Computed values

dicobalt hexacarbonyl tert-butylacetylene adsorbed on bare α-quartz SiO2(0001), closed by siloxane bridges (adsorbed as the whole molecule, 0.70 per square nanometre) was studied in RPBE-D3//r²SCAN+rVV10 (remark: not checked against measurements), where its adsorption energy (negative if bound) equals -0.75 eV.
Within rev-vdW-DF2, the cyclo[CH2CH2CH2CH2CH2CH2CH2CH2] surface species on iridium (111) is found to have a longest C-C bond length within the adsorbate of 1.54 Å.